At the DFT (r2SCAN) level, the copper aluminum silicide Cu6Al2Si (Immm) shows a lowest plasma frequency of any direction of 4.75 eV, a highest plasma frequency of any direction of 6.80 eV, a plasma frequency along a of 6.34 eV, a plasma frequency along b of 4.75 eV, a plasma frequency along c of 6.80 eV and a root-mean-square Fermi velocity of 8.21 10⁵ m/s.